Q: What does HSE06+SOC give for Ag3VS4 in Pmn21?
A: The intrinsic charge-carrier density (ni, 900 K) is 7.3e+16 cm⁻³.